Calculated properties

Task: estimate the r²SCAN+rVV10 result for Pt substituting for Cu (site 2 of 2) in MgCu2Zn10 (P-1) (1 in 4).
Answer: substitution energy -1.21 eV

Task: estimate the r²SCAN result for Sc-site Mn (MnSc) (site 3 of 5) in Sc12GaAl3 (P4/mmm, #123) (1 in 24) (remark: doubtful).
Answer: substitution energy -0.45 eV

Q: What does HSE06 give for Nb-site Na (NaNb) in β-niobium hemicarbide (1 in 18) (remark: doubtful: it includes the strain energy of another functional's geometry)?
A: The substitution energy is 4.63 eV.

Q: What does PBEsol give for Sb-site Mn (MnSb) (site 3 of 3) in δ-Sb2Te (1 in 24) (remark: doubtful: it includes the strain energy of another functional's geometry)?
A: The substitution energy is 1.37 eV.

Task: estimate the r²SCAN+SOC result for Mo substituting for W (site 2 of 2) in Ta2W3C5 (Cm) (1 in 9).
Answer: substitution energy -0.04 eV

Task: estimate the AM05 result for Pb substituting for Al in Ta3Al2C (P4132) (1 in 8) (remark: doubtful: it includes the strain energy of another functional's geometry).
Answer: substitution energy 2.43 eV

Task: estimate the HSE06 result for Mg-site Bi (Bi_{Mg}) in MgV2O4 (I41/amd, #141) (1 in 4) (remark: not the ground state; doubtful: it includes the strain energy of another functional's geometry).
Answer: substitution energy 5.96 eV

Q: What does HSE06 give for Zn-site Fe (FeZn) in β-zinc molybdenum oxide (1 in 4)?
A: The substitution energy is -0.28 eV.

Q: What does HSE06 give for Zr substituting for Sr in Ba4SrCa3 (P4/mmm) (1 in 4)?
A: The substitution energy is 2.39 eV.

Q: What does LDA give for Ga-site Sn (SnGa) (site 3 of 5) in Ga5P4Sb (Cm, #8) (1 in 15) (remark: doubtful: it includes the strain energy of another functional's geometry)?
A: The substitution energy is 1.59 eV.

Task: estimate the r²SCAN result for Zn substituting for B (next to 3 N) in B5N4As (Imm2) (1 in 25) (remark: doubtful: the cell isn't fully relaxed).
Answer: substitution energy 2.20 eV

Q: What does PBEsol give for Cu substituting for Ni (4-fold site) in CaLa2Ni4Ga2 (C2/m) (1 in 12)?
A: The substitution energy is 0.30 eV.